## GeSbF5 [P1, no. 1], Sb-site Sn (site 2 of 2), 1 in 4
LDA results
net spin magnetic moment per cell: 1 Bohr magnetons
largest on-site spin moment: 0.410 Bohr magnetons

## MgV2O5 [Cmcm, no. 63], vanadium-site Cu, 1 in 12
GGA-PBEsol results
net spin magnetic moment per cell: 8 Bohr magnetons
largest on-site spin moment: 0.715 Bohr magnetons

## chalcopyrite copper indium sulfide, In-site Te, 1 in 8
MS0 results
remark: doubtful
net spin magnetic moment per cell: 0.333 Bohr magnetons
largest on-site spin moment: 0.075 Bohr magnetons

## Ga2AlN3 [P-4m2, no. 115], N-site C (site 1 of 3), 1 in 24
PBEsol+D3 results
remark: doubtful
net spin magnetic moment per cell: 0.333 Bohr magnetons
largest on-site spin moment: 0.125 Bohr magnetons

## KLi3Ta4O12 [Im-3, no. 204], O-site N, 1 in 24
GGA-PBEsol results
net spin magnetic moment per cell: 0.999 Bohr magnetons
largest on-site spin moment: 0.483 Bohr magnetons

## Hf2Sn2S3Se5 [P3m1, no. 156], Se-site Bi (site 3 of 5), 1 in 15
r²SCAN results
remark: doubtful: the moment doesn't fit the electron count, so bands are partly filled on this k-mesh
net spin magnetic moment per cell: 0.750 Bohr magnetons
largest on-site spin moment: 0.293 Bohr magnetons

## PdZnF6 [R-3], Ga substituting for Zn, 1 in 4
TM results
net spin magnetic moment per cell: 1 Bohr magnetons
largest on-site spin moment: 0.229 Bohr magnetons

## Y3SbO7 [Cmcm, no. 63], Sb-site Ir, 1 in 4
GGA-PBEsol results
net spin magnetic moment per cell: 2 Bohr magnetons
largest on-site spin moment: 0.954 Bohr magnetons

## KNaTeBr6 [P312, no. 149], neutral Na interstitial, 27-atom cell
TASK results
net spin magnetic moment per cell: 1 Bohr magnetons
largest on-site spin moment: 0.136 Bohr magnetons

## Cs2Sr2AsSb [P4mm, no. 99], neutral Sr-on-Cs antisite defect (14-fold site), 24-atom cell
GGA-PBEsol results
remark: doubtful
net spin magnetic moment per cell: 0.099 Bohr magnetons
largest on-site spin moment: 0.010 Bohr magnetons

## Sc2GaAl2N5 [R3m, no. 160], neutral Al-site vacancy (site 1 of 2), 40-atom cell
LDA results
net spin magnetic moment per cell: 0.992 Bohr magnetons
largest on-site spin moment: 0.307 Bohr magnetons

## CaFeSbO5 [C2/c, no. 15], neutral Fe-site vacancy, 32-atom cell
PBEsol+U results
net spin magnetic moment per cell: 6 Bohr magnetons
largest on-site spin moment: 4.135 Bohr magnetons

## post-perovskite magnesium metagermanate, Mg-site Nb, 1 in 6
r²SCAN results
remark: doubtful: the moment doesn't fit the electron count, so bands are partly filled on this k-mesh
net spin magnetic moment per cell: 2.009 Bohr magnetons
largest on-site spin moment: 1.507 Bohr magnetons

## SnPt2Se6, In substituting for Sn in a sheet, 1 in 4
GGA-PBEsol results
remark: doubtful
net spin magnetic moment per cell: 0.497 Bohr magnetons
largest on-site spin moment: 0.035 Bohr magnetons

## M-type lutetium tantalate [C2/c, no. 15], Ta-site Pt, 1 in 4
GGA-PBEsol results
net spin magnetic moment per cell: 0.999 Bohr magnetons
largest on-site spin moment: 0.363 Bohr magnetons

## LaScGeO5 [C2/c, no. 15], La-site Ba, 1 in 4
r2SCAN+D3(BJ) results
net spin magnetic moment per cell: 1 Bohr magnetons
largest on-site spin moment: 0.748 Bohr magnetons

## Ba2La2NiTe2O12 [R-3], neutral La vacancy, 38-atom cell
GGA-PBEsol results
remark: doubtful: the moment doesn't fit the electron count, so bands are partly filled on this k-mesh
net spin magnetic moment per cell: 5.705 Bohr magnetons
largest on-site spin moment: 1.827 Bohr magnetons

## InCoF6 [R-3, no. 148], neutral Co-site vacancy, 32-atom cell
HSE results
net spin magnetic moment per cell: 15 Bohr magnetons
largest on-site spin moment: 3.555 Bohr magnetons

## KZnSb [P-6m2], Li substituting for Zn, 1 in 8
GGA-PBEsol results
remark: doubtful
net spin magnetic moment per cell: 0.287 Bohr magnetons
largest on-site spin moment: 0.031 Bohr magnetons

## diindium pentatelluride [C2/m, no. 12], neutral Te-site vacancy (next to 4 Te), 35-atom cell
DD-r2SCANH results
net spin magnetic moment per cell: 2 Bohr magnetons
largest on-site spin moment: 0.350 Bohr magnetons

## La3LuO6 [Pm, no. 6], neutral La-site vacancy (site 1 of 3), 30-atom cell
r²SCAN results
net spin magnetic moment per cell: 1 Bohr magnetons
largest on-site spin moment: 0.576 Bohr magnetons

## scheelite scandium vanadate, vanadium-site Li, 1 in 10
r²SCAN results
net spin magnetic moment per cell: 4 Bohr magnetons
largest on-site spin moment: 0.754 Bohr magnetons

## CsRb2MgBr5 [Immm, no. 71], Rb-site Ca, 1 in 8
GGA-PBEsol results
remark: doubtful
net spin magnetic moment per cell: 0.250 Bohr magnetons
largest on-site spin moment: 0.035 Bohr magnetons

## Ca2Al2O5 [Ima2], Pd substituting for Al (4-fold site), 1 in 8
r²SCAN results
net spin magnetic moment per cell: 1 Bohr magnetons
largest on-site spin moment: 0.498 Bohr magnetons

## Ca3Gd4O9 [R3, no. 146], Ca-site Sr (site 3 of 3), 1 in 6
r²SCAN results
net spin magnetic moment per cell: 56 Bohr magnetons
largest on-site spin moment: 6.765 Bohr magnetons

## Hf3V2Se9Te [P3m1, no. 156], vanadium-site Nb (next to 6 Se), 1 in 6
HSE06+D3(BJ) results
net spin magnetic moment per cell: 7.342 Bohr magnetons
largest on-site spin moment: 1.866 Bohr magnetons

## FrIBrCl [R3m, no. 160], neutral Cl interstitial, 32-atom cell
r2SCAN+D4 results
net spin magnetic moment per cell: 1 Bohr magnetons
largest on-site spin moment: 0.421 Bohr magnetons

## Ag2AlAsS4 [P1, no. 1], As-site Sn, 1 in 4
PBEsol+D3(BJ) results
remark: doubtful: the moment doesn't fit the electron count, so bands are partly filled on this k-mesh
net spin magnetic moment per cell: 0.809 Bohr magnetons
largest on-site spin moment: 0.168 Bohr magnetons

## HgCoC4N4Se4 [I-4, no. 82], C-site B, 12.5% B
Hartree-Fock results
net spin magnetic moment per cell: 7 Bohr magnetons
largest on-site spin moment: 3.540 Bohr magnetons

## LiZrPdIn [F-43m, no. 216], neutral Zr-on-Li antisite defect, 32-atom cell
r2SCAN+D3(BJ) results
net spin magnetic moment per cell: 3 Bohr magnetons
largest on-site spin moment: 1.171 Bohr magnetons

## RbK2I3 [P-3m1], neutral I vacancy (next to 3 K and 3 Rb), 24-atom cell
MS0 results
net spin magnetic moment per cell: 1 Bohr magnetons
largest on-site spin moment: 0.009 Bohr magnetons

## Sc2ZnO4 [R3m, no. 160], neutral Zn-on-Sc antisite defect (4-fold site), 28-atom cell
GGA-PBEsol results
net spin magnetic moment per cell: 0.996 Bohr magnetons
largest on-site spin moment: 0.102 Bohr magnetons